Q: What does r2SCAN give for F8 K2 Na1 Sn1 (space group P2/m)?
A: The DOS effective mass m_d* of the conduction band is 21 m0, the conduction-band effective DOS at room temperature is 2.4e+21 cm⁻³, the ΔE to next CB (same spin) is 3.77 eV, the energy separation to the opposite-spin conduction band minimum is 3.81 eV, the density of states effective mass of holes is 18 m0 and the N_V (300 K) is 1.9e+21 cm⁻³.

Task: estimate the r2SCAN result for Cr2 Cs1 Nd1 O8 (space group P2/c).
Answer: DOS effective mass m_d* of the conduction band 14 m0, conduction-band effective DOS at room temperature 1.4e+21 cm⁻³, energy offset of the second conduction band from the first 0.00 eV, hole effective mass 11 m0, density of states effective mass of holes 15 m0 and N_V (300 K) 1.4e+21 cm⁻³

Q: What does r²SCAN+rVV10 give for BaSrS2 (space group R-3m)?
A: The DOS effective mass m_d* of the conduction band is 1.1 m0, the conduction-band effective DOS at room temperature is 2.7e+19 cm⁻³, the energy offset of the second conduction band from the first is 2.88 eV, the hole effective mass is 0.96 m0, the density of states effective mass of holes is 1.7 m0 and the N_V (300 K) is 5.7e+19 cm⁻³.

Task: estimate the r2SCAN result for silver(I) chromate (space group I-42m).
Answer: DOS effective mass m_d* of the conduction band 0.90 m0, conduction-band effective DOS at room temperature 2.1e+19 cm⁻³, energy offset of the second conduction band from the first 0.82 eV, hole effective mass 2.5 m0, density of states effective mass of holes 5.3 m0 and N_V (300 K) 3e+20 cm⁻³

Task: estimate the r2SCAN result for Ba4 O10 Zr3 (space group I4/mmm).
Answer: DOS effective mass m_d* of the conduction band 0.99 m0, conduction-band effective DOS at room temperature 2.5e+19 cm⁻³, energy offset of the second conduction band from the first 0.05 eV, hole effective mass 4.0 m0, density of states effective mass of holes 7.4 m0 and N_V (300 K) 5e+20 cm⁻³

Q: What does r²SCAN+rVV10 give for Ge1 In1 Te3 (space group P-31m)?
A: The DOS effective mass m_d* of the conduction band is 0.49 m0, the conduction-band effective DOS at room temperature is 8.5e+18 cm⁻³, the energy offset of the second conduction band from the first is 0.06 eV, the hole effective mass is 0.50 m0, the density of states effective mass of holes is 2.2 m0 and the N_V (300 K) is 8.1e+19 cm⁻³.

Q: What does r²SCAN+rVV10 give for Br5 C1 Pr3 (space group P-1)?
A: The DOS effective mass m_d* of the conduction band is 3.1 m0, the conduction-band effective DOS at room temperature is 1.4e+20 cm⁻³, the energy offset of the second conduction band from the first is 0.52 eV, the hole effective mass is 0.94 m0, the density of states effective mass of holes is 1.7 m0 and the N_V (300 K) is 5.6e+19 cm⁻³.

Q: What does r²SCAN+rVV10 give for As2 Fr4 Zn1 (space group R-3m)?
A: The DOS effective mass m_d* of the conduction band is 0.22 m0, the conduction-band effective DOS at room temperature is 2.6e+18 cm⁻³, the energy offset of the second conduction band from the first is 1.49 eV, the hole effective mass is 1.1 m0, the density of states effective mass of holes is 2.3 m0 and the N_V (300 K) is 8.5e+19 cm⁻³.